In in place of one Ti atom 1.3 Å below the Si-terminated C49-TiSi2(021) surface, axes a < c < b, In relaxes off the site by r2SCAN+rVV10 on rescaled rev-vdW-DF2 geometries (remark: the same calculation in rev-vdW-DF2 missed its lab check on pure metals; the real surface would probably be partly covered by its own adatoms) → substitutional incorporation energy (In source: gaseous InH₃ minus 3/2 H₂, Ti sink: crystalline Ti) 0.44 eV
ZrSiO4 (I41/amd), F on O's site next to interstitial H, charge +1, spin 1/2, about C1 symmetry, nucleus: O with 1 Si at 1.61 Å and 2 Zr at 2.20 to 2.23 Å, 2.2 Å from the atom with the most spin by DD-PBE0 on HSE06 geometries (remark: this charge is never the stable one) → isotropic ¹⁷O hyperfine constant A_iso 2.43 MHz, ¹⁷O dipolar hyperfine coupling T (A∥ = a_iso + 2T) -2.79 MHz, spin density integrated over the atom's Voronoi cell 0.047 electrons
reaction Rh(Me-amd)(CO)2* → Rh(Me-amd)(CO)* + CO* on Rh(111) precovered with 10.2 Si per nm², 1.57 nm² cell, Me-amd: N,N'-dimethylacetamidinate by optB88-vdW//rev-vdW-DF2 (remark: the same calculation in rev-vdW-DF2 missed its lab check on clean surfaces' barriers; the barrier may be too high, as the path starts above the reactants' lowest state; it binds differently on the clean surface) → transition-state destabilization relative to the clean surface, both energies referenced to the gas (positive = less stable) 0.77 eV
a-InGaZnO (In:Ga:Zn = 1:3:6), O atom (bonded to 4 Zn at 1.93 to 2.11 Å), quenched structure 7, no defects by LAK on r2SCAN geometries (remark: such values missed their lab check; a learned potential made the glass) → oxygen-17 quadrupolar coupling C_Q 1.41 MHz
Mo-for-Co substitution at the coincidence-site-lattice interface of CoSi₂(111) (Si-terminated) and Ru(0001), 1 solute per 0.86 nm², 7:13 surface unit cell match, twist angle 5.2°, Ru strain 2% and 2% by DFT-PBEsol (remark: the same calculation in r2SCAN missed its lab check; an idealized interface, with no sites tried inside the Ru; the conductor would break within itself first) → Rice-Wang change in cleavage work per impurity atom (negative when embrittling), impurity left on the Ru side of the cleaved interface 2.09 eV
orthorhombic Sb₂Se₃ (Pnma, orthorhombic), interstitial Na, Δμi = 0 for all elements, relative to the elemental phases by rev-vdW-DF2 with HSE06 band edges (remark: a lower state may be missing; not checked against measurements) → formation energy (EF = Eg/2) -0.99 eV, q minimizing the formation energy E_f(q) at EF = Eg/2 above the VBM 1 e
H-covered InN(0001)-(2×2) surface with N adatoms, reaction GaCl3(g) + H* → GaCl2* + HCl(g) (exchange with a surface group; the molecule's Cl atom bonds to the surface group's H atom, and the rest of the molecule stays on the surface) at a surface N adatom, lateral cell area of 1.30 nm² by HSE06-D3(BJ)//r2SCAN+rVV10 (remark: not checked against measurements) → binding energy before reaction (negative if bound) -3.43 eV, net reaction energy including product desorption, from separated reactants to separated products 0.01 eV
vacuum-separated Hf₀.₅Zr₀.₅O₂ (-111) slab containing 6 cation layers and constructed from the monoclinic structure (space group P21/c), Hf and Zr in alternate planes, with 2 H2O taken up on each face, doped with 1 Ge for Hf per 44 Å² cell, dopants in the middle layers by r2SCAN+rVV10 (remark: not checked against measurements) → energy of solution of germanium from rutile GeO₂, forming monoclinic HfO₂ 1.150 eV per Ge